| Compound | Space group | Functional | G [GPa] | Elastic modulus [GPa] | expt. |
|---|---|---|---|---|---|
| DyCoGe | Pnma, #62 | DFT-r2SCAN | 66 | 160 | - |
| Pd$_{2}$CdPb | Fm-3m, #225 | r²SCAN+rVV10 | 26 | 73 | - |
| chalcopyrite ZnSnAs2 | I-42d | r²SCAN+rVV10 | 36 | 90 | Young's modulus = 98 GPa |
| calcium ferrite-type NaCrTiO$_{4}$ | - | r²SCAN+U | 91 | 229 | - |
| Zn$_{5}$Co$_{2}$O$_{8}$ | Cm, #8 | r²SCAN+U | 43 | 117 | - |
| TaNi$_{4}$CuZn$_{4}$ | R-3m, #166 | DFT-r2SCAN | 35 | 97 | - |
| MnFe$_{3}$PtB$_{4}$ | P4$_{2}$mc, #105 | DFT-r2SCAN | 139 | 349 | - |
| Ni$_{2}$Pd$_{3}$ | C2/m, #12 | DFT-r2SCAN | 64 | 171 | - |
| Al$_{2}$ZrO$_{5}$ | Pmmn, #59 | DFT-r2SCAN | 91 | 230 | - |
| Cr$_{2}$Mn$_{2}$Al | R-3m, #166 | DFT-r2SCAN | 74 | 177 | - |
| ScFe$_{2}$Ge | P6$_{3}$/mmc, #194 | DFT-PBEsol | 53 | 135 | - |
| BeMo$_{2}$CN$_{2}$ | R3m, #160 | DFT-r2SCAN | 182 | 457 | - |